Calculated properties

Calculations on a Si substitutional on B in boron nitride [#216] (charge 0, spin 1/2, about C3v symmetry, nucleus: B with 4 N at 1.54 to 1.58 Å, 2.62 Å from the atom with the most spin, mean of 3 alike) with hybrid DFT (HSE06) (remark: this charge is never the stable one; the cell is far too small for this state) yield a boron-11 quadrupole coupling constant (QCC) of 0.48 MHz, a ηQ of 0.75, a net spin within the atom's Voronoi cell of 0.010 electrons and a p-orbital spin population in the atom's PAW sphere of 0.004 electrons.